Calculated properties

Within r²SCAN, an O atom (bonded to 1 In and 2 Ga; 2.61 Å from the defect) at an O vacancy holding one H (charge -1; as H on metal; the missing O was bonded to 1 In, 2 Ga and 1 Zn; nearest metals Zn at 1.6 Å, Ga at 2.0 Å, Ga at 2.1 Å, In at 2.5 Å and Ga at 2.9 Å) in a-In–Ga–Zn–O with cation ratio In:Ga:Zn = 2:3:1 (remark: such values missed their lab check; a learned potential made the glass; it may ionize in a larger cell; metals trap two of the electrons, and in HSE06 such forms are almost never as stable as charge +1) is found to have an oxygen-17 quadrupolar coupling C_Q of 5.34 MHz and a quadrupolar asymmetry parameter ηQ of 0.82.
Within LAK on r2SCAN geometries, an O atom (bonded to 2 Ga and 1 Zn; 3.90 Å from the defect) at interstitial H (charge -1; as a hydroxyl; nearest metals Zn at 2.4 Å, Ga at 2.4 Å, Ga at 2.6 Å, Ga at 2.8 Å and Zn at 3.1 Å) in amorphous In-Ga-Zn oxide (In:Ga:Zn = 1:3:6) (remark: such values missed their lab check; a learned potential made the glass; metals trap two of the electrons, and in HSE06 such forms are almost never as stable as charge +1) is found to have an oxygen-17 quadrupolar coupling C_Q of 4.89 MHz.
Within rev-vdW-DF2, BH2/Rh(111) precovered with hfac at a density of 1.3 nm⁻² (1.57 nm² cell, hfac: hexafluoroacetylacetonate) is found to have a Bader charge on the adsorbate (net) of 0.16 e, an adsorption-induced work function change of -0.02 eV and a highest adsorbate normal-mode frequency (harmonic approximation) of 2498 1/cm.
Within HSE06 on r2SCAN geometries, an O atom (bonded to 2 Ga and 1 Zn; to 2 Ga and 2 Zn without the defect; 3.11 Å from the defect) at interstitial H (charge +1; as a hydroxyl; nearest metals Ga at 2.4 Å, Zn at 2.6 Å, Zn at 2.9 Å, Ga at 3.2 Å and Zn at 3.2 Å) in amorphous gallium zinc oxide with an atomic Ga:Zn ratio of 1:1 (remark: such values missed their lab check; a learned potential made the glass; includes a lasting rearrangement of the glass) is found to have an oxygen-17 quadrupolar coupling C_Q of 4.77 MHz.
Within r²SCAN, an O atom (bonded to 1 Ga and 2 Zn; 3.61 Å from the defect) at interstitial H (charge +1; as a hydroxyl; nearest metals Ga at 2.4 Å, Ga at 2.5 Å, Ga at 2.9 Å, Ga at 3.0 Å and Ga at 3.0 Å) in amorphous gallium zinc oxide with an atomic Ga:Zn ratio of 5:1 (remark: such values missed their lab check; a learned potential made the glass) is found to have an oxygen-17 quadrupolar coupling C_Q of 5.13 MHz and a quadrupolar asymmetry parameter ηQ of 0.47.
Within r2SCAN with HSE06 band edges, the Re_Y defect in trigonal yttrium oxyfluoride (remark: spin-orbit coupling matters here, and is left out; less sure for a partly filled d or f shell; an unsure finite-size correction; the carriers may be the host's own; a charge may not be stable; the host's gap may be too narrow) is found to have a trap level Et − Ev (4+/3+) of 0.99 eV and a trap depth Ec − Et (4+/3+) of 5.65 eV.
Within G0W0@ωB97X-D3(BJ)//ωB97X-D3(BJ), gaseous SnF2Cl2 (name: dichlorodifluorotin) (remark: not checked against measurements) is found to have a binding energy of occupied level 2 counted down from the HOMO, degenerate levels counted once of 13.3 eV, a binding energy of occupied level 3 counted down from the HOMO, degenerate levels counted once of 14.2 eV, a binding energy of occupied level 4 counted down from the HOMO, degenerate levels counted once of 15.0 eV, a binding energy of occupied level 5 counted down from the HOMO, degenerate levels counted once of 15.2 eV, a binding energy of occupied level 6 counted down from the HOMO, degenerate levels counted once of 16.0 eV and a binding energy of occupied level 7 counted down from the HOMO, degenerate levels counted once of 16.3 eV.
The C_O–Ti_In center in bixbyite indium oxide (charge +2, spin 1/2, on the In site with 6 O at a mean 2.19 Å, about C1 symmetry, nucleus: O with 4 In at 2.11 to 2.25 Å, 3.45 Å from the atom with the most spin) was studied in HSE06, where its smallest-magnitude principal value of the ¹⁷O hyperfine tensor equals -6.30 MHz, its ¹⁷O principal hyperfine coupling constant (middle by magnitude) equals -6.34 MHz, its ¹⁷O HFC principal value Aii (greatest in magnitude) equals -17.6 MHz and its core-polarisation term of the isotropic ¹⁷O HFCC equals 3.04 MHz.
Ti on Si's site in Ni3Si (Pm-3m) was studied in r²SCAN (remark: not checked against measurements), where its solution energy of Ti relative to bulk Ti and bulk Si equals 0.14 eV.
Within DD-PBE0, interstitial O in amorphous In-Zn oxide (In:Zn = 5:1) (at a site where it rests at charge 0 as a peroxide ion, with O bonded to Zn at 1.95 Å, In at 2.36 Å, and O bonded to Zn at 2.12 Å, In at 2.15 Å) (remark: a learned potential made the glass; not checked against measurements, and a related check on crystals missed; one site in one model; includes a lasting rearrangement of the glass) is found to have a trap depth Ec − Et (0/2−) of 0.72 eV.
IrF6* → IrF5* + F* on Ir(111) precovered with 21.3 B/nm² (1.03 nm² of surface per periodic cell) was studied in harmonic transition-state theory on RPBE//rev-vdW-DF2 (remark: the surface itself rearranges; an adsorbed state may be short-lived; the search may have missed a lower arrangement of the layer; may be too fast, as any rise to the separated fragments isn't counted), where its lg(k_fwd/s⁻¹) at 200 °C equals 12.2, its lg(k_fwd/s⁻¹) at 300 °C equals 12.3 and its lg(k_fwd/s⁻¹) at 400 °C equals 12.3.
Within r²SCAN, N on O's site next to S on O's site in wurtzite ZnO (P63mc) (charge -1, C1 symmetry, local vibrational mode: the 2nd highest of 4) is found to have a fraction of the mode's kinetic energy localized on the defect's N atom of 0.82, a fractional contribution to the mode kinetic energy from a Zn neighbour 1.90 Å away from the N of the defect of 0.05 and a polar angle θ of the displacement relative to c (defect N) of 76 deg.
The Ge_i defect in tungsten disilicide (I4/mmm) was studied in RPBE on r2SCAN geometries (remark: not checked against measurements; may not be converged with the cell's size; it pushes an atom of Si off its site), where its heat of solution of Ge from bulk germanium equals 6.67 eV.
a normal, non-defective Si-O bond near the interface of HfO2/SiO2 on silicon(110) (1.0 Å into the amorphous SiO2 from interface 1, the upper (110) face of Si against SiO2, total charge 0, reaction: among the atoms of Si-O + H2, a step that breaks H-H and forms O-H and Si-H) was studied in HISS + transition-state theory with a kT/h prefactor (remark: one path at one site in one model; a more direct path may be much lower; may include a change elsewhere in the stack; not checked against measurements), where its log10 of the backward rate constant in s⁻¹, including ZPE correction, at 125 °C equals 6.1 and its log10 of the backward rate constant in s⁻¹, including ZPE correction, at 400 °C equals 9.1.
The ligand transfer O* + SF4 → O-SF3* + F*, which hands F to a top Ti atom (originally bonded to 5 O) on bare rutile-phase TiO2(110) slab (simulation cell with a 1.15 nm² cross-section parallel to the surface) was studied in r2SCAN+rVV10 (remark: not checked against measurements; no saddle was found; sensitive to the slab's thickness; the barrier from the intact adsorbed state is unknown), where its ETS − EIS equals 0.00 eV.
Within LAK on r2SCAN geometries, an O atom (bonded to 2 Ga and 1 Zn at 1.85 to 1.90 Å) (the higher in coupling of 2 such) in amorphous Ga-Zn oxide (Ga:Zn = 2:1) (defect-free, quenched sample 3) (remark: such values missed their lab check; a learned potential made the glass) is found to have an oxygen-17 quadrupolar coupling C_Q of 5.30 MHz.
Within HSE06, the Mg_Hf–W_Hf center in monoclinic hafnium oxide (charge +1, spin 1/2, about C1 symmetry, nucleus: W with 7 O at 1.80 to 2.24 Å, part of the defect, 3.7 Å from the atom with the most spin) (remark: transition-metal guests' couplings missed their lab check; this charge is never the stable one; the PAW potential made test molecules' isotropic parts too large; the isotropic part lacks core polarization; in a test radical the isotropic part was over 25% off the all-electron value) is found to have a tungsten-183 isotropic HFCC of -0.16 MHz.
the elementary step CH3CH2CH2CH3* + * → CH3CH2CH2CH2* + H* on Ni2Al3(10-11) with Al termination was studied in rev-vdW-DF2 (remark: this method missed its lab check), where its ETS − EIS, with the adsorbed reactant as initial state equals 1.16 eV and its saddle-point energy with respect to the gaseous reactant equals 0.77 eV.
A C atom (bonded to H, 2 C and Ru, and to Ni of the surface) of intact adsorbed Ru(EtCp)2 on clean (010) face of orthorhombic NiSi (Pnma, shortest axis b) (surface concentration Γ = 0.44 nm⁻²) was studied in r2SCAN ΔSCF on r2SCAN+rVV10 geometries (remark: its lab check passed, but had no case like this; the thin slab distorts; the surface is metastable, as it has a lower form; partly dissociated, with a bond stretched by over 18%), where its C 1s binding energy (referenced to the Fermi level, calibrated to one measured line) equals 284.60 eV.
N on O's site next to a vacancy of Al in theta-Al2O3 (C2/m) (charge +4, at a 3-fold site of O, Cs symmetry, local vibrational mode: the 3rd highest of 3, mostly of atoms other than the defect's N) was studied in r²SCAN (remark: its lab check passed, but had no case like this; the structure may be metastable in r2SCAN), where its harmonic wavenumber equals 1099 1/cm and its ω_harm (100-site cell, 1 k-point) equals 1097 1/cm.
the aqueous cleavage of the Si-C bond of Si(OH)3-CH2Si(OH)3 (a cluster model of SiC or SiCO) by HF2⁻ (3 further explicit waters, etchant at 1 mol/L, associative path) was studied in B3LYP-D4/C-PCM (remark: this method missed its lab check), where its Gibbs energy change at 25 °C on going from the structure at the foot of the ωB97M-V barrier to the one at its top equals 140.5 kJ mol⁻¹.
the reaction AlCpI2* → AlCpI* + I* on Al/Cu-terminated η2-CuAl(001) (axes b < c < a) was studied in rev-vdW-DF2 (remark: this method missed its lab check; an adsorbate's ring lies on the surface, and has nearly left its metal; the barrier may be too low, as DFT didn't follow the whole path), where its ETS − EIS, with the adsorbed reactant as initial state equals 0.39 eV.
a bilayer of GaSe-type Ga2SeTe (Te-Ga-Ga-Se from the bottom) on ZrSe2 with its upper layer shifted 1/6 of the cell's long diagonal from AbC CbbC stacking (A/B/C positions listed from the lowest plane, anions capitalized, commensurate cell from straining to a common lattice, AbC AccA is at 1/3) was studied in r2SCAN+rVV10 (remark: not checked against measurements; rough, as the gap is nearly or fully closed), where its energy relative to AbC AccA stacking equals 50.48 meV per unit cell, its d_int (distance between the layers' facing atomic planes) equals 3.667 angstrom and its electrostatic potential step Δφ across the slab (vacuum above minus below) equals -165.8 mV.
A freestanding 0.9-nm-thick (0001)-oriented thin film of palladium silicide (P-62m) (5-atomic-layer slab, Pd/Si-terminated on both sides with an as-cut spacing of 1.75 Å to the next Pd/Si layer, transport along [1-100] at 300 K) was studied in RPBE on rescaled r2SCAN geometries (remark: not checked against measurements), where its ballistic-limit G/W (chemical potential shift Δμ = -0.2 eV) equals 4.18 G₀/nm.